First-principles data

monoclinic Ga2O3 (β phase, C2/m) with a substitutional Ti density of 6.3×10²⁰/cm³ (1.67% of the Ga lattice sites), periodic array of neutral dopants, site beside 6 O, at the undoped r2SCAN lattice, no spin-orbit coupling by r2SCAN (remark: not checked against measurements; dopant states pin the Fermi level, so the carrier count is an estimate) → Ti character at the bottom of the conduction band 0.6 %, CBM spin splitting (minority − majority) 0.006 eV